| Formula | Space group | Case | Functional | Calculated band gap [eV] | observed |
|---|---|---|---|---|---|
| BaNi2Si | P63/mmc | (11-20) surface, 10.0 Å film | HSE12 | 0.00 | - |
| CdZn2STeSe | Cm | - | DFT-HSE06 | 1.81 | - |
| (110)-oriented MgRuNiAl surface | F-43m | film 8.4 angstroms in thickness | r²SCAN+rVV10 | 0.00 | - |
| (001)-oriented Pd6Au5Ag surface | P2/m | film 20.6 angstroms in thickness | DFT-r2SCAN | 0.00 | - |
| SiSe2 | P-4m2 | nanosheet, number of layers: 2 | r²SCAN+D3(BJ) | 1.43 | bulk SiSe2 (phase not stated): band gap 2.4 eV |
| ScLuS3 | Pnma | - | DFT-PBEsol | 1.47 | - |
| Cu2Ag2TiTe4 | C2 | - | revPBE0 | 2.27 | - |
| WO3 | P2_1/m | - | vdW-DF-C09 | 0.63 | WO3 (P21/c): band gap 2.7 eV (indirect) |